First-principles data

1. GaIr2LaSi (P4/nmm): r2SCAN meta-GGA La 5d electron count per atom (filled states) 2.1, band center ε_5d − EF of occupied La states -3.17 eV, La 4f electron count per atom (filled states) 0.2, band center ε_4f − EF of occupied La states -2.19 eV, Ir 5d electron count per atom (filled states) 8.1, band center ε_5d − EF of occupied Ir states -3.15 eV
2. LiBaPt2Sn2 (P-3m1): r2SCAN meta-GGA maximum ρλ over the transport axes 108 ×10⁻¹⁶ Ω m²
3. CaF6HgMg (P42nm): HSE06 hybrid DFT calculated band gap 5.0 eV
4. C22H24S2 (P-1): r2SCAN+rVV10 Vzz(S) 18.5 ×10²¹ V/m², asymmetry parameter of the electric field gradient at S 0.96, size of the S NMR quadrupolar coupling CQ 31.0 MHz, maximum sulfur nuclear quadrupole resonance (NQR) frequency 17.7 MHz
5. ilmenite cadmium metastannate (R-3): r2SCAN + spin-orbit coupling spin-orbit-induced spin splitting in the valence band 0.00 meV, spin-splitting parameter α of the valence band 0.00 eV Å, conduction-electron spin splitting 0.00 meV, conduction-band spin-splitting coefficient α 0.00 eV Å
6. FrKPo2 (P-6m2): r2SCAN+rVV10 in-plane electron effective mass m*ab 0.86 m_0, electron m* (∥ c) 0.096 m_0
7. Ag4La3Sc (P4/mmm): r2SCAN meta-GGA elastic tensor component C11 68.9 GPa, elastic tensor component C12 49.8 GPa, elastic tensor component C13 54.6 GPa, elastic tensor component C33 90.5 GPa, elastic tensor component C44 23.4 GPa, elastic tensor component C66 31.6 GPa
8. K6SbO5Br (F-43m): r2SCAN+rVV10 E_form -1.6 eV atom⁻¹
9. Rb3BiO3 (P213): r2SCAN meta-GGA Vzz(Bi) -47.1 ×10²¹ V/m², asymmetry parameter of the electric field gradient at Bi 0.00, size of the Bi NMR quadrupolar coupling CQ 481 MHz, maximum bismuth nuclear quadrupole resonance (NQR) frequency 80.1 MHz, Vzz(O) 8.56 ×10²¹ V/m², asymmetry parameter of the electric field gradient at O 0.14
10. Ce2NiO2Se2 (P-4m2): r2SCAN meta-GGA average Bader charge of Ce 2.08 e, average Bader charge of Ni 0.26 e, average Bader charge of O -1.28 e, average Bader charge of Se -0.93 e
11. CoHfIrZr (F-43m): r2SCAN meta-GGA interband ε2 at 3 eV 15, interband ε2 at 5 eV 13
12. AuO5Pu (P-1): r2SCAN meta-GGA E(VB) − E(VB−1) in the spin channel of the valence-band maximum 0.08 eV
13. Al2Au7Cu2 (Immm): r2SCAN meta-GGA E_form -0.2 eV atom⁻¹
14. CuSc2Ti (P4/mmm): r2SCAN meta-GGA (remark: metallic, and in good metals electrons carry most of the heat) K/G 2.46, compressional wave velocity 5.18 km/s, speed of sound (transverse waves) 2.66 km/s, mean sound velocity vm 2.98 km/s, ΘD 331 K, amorphous limit of the lattice thermal conductivity 0.82 W/m·K
15. CeLaN4V (Cmcm): r2SCAN meta-GGA PDOS(EF) of lanthanum 5d orbitals per eV per atom of La 0.010, PDOS(EF) of lanthanum 4f orbitals per eV per atom of La 0.007, PDOS(EF) of cerium 5d orbitals per eV per atom of Ce 0.018, PDOS(EF) of cerium 4f orbitals per eV per atom of Ce 0.077, PDOS(EF) of vanadium 3d orbitals per eV per atom of V 0.065, PDOS(EF) of nitrogen 2p orbitals per eV per atom of N 0.088
16. CrF6HgRb (P312): r2SCAN+U net magnetic moment μ 0.0 Bohr magnetons per atom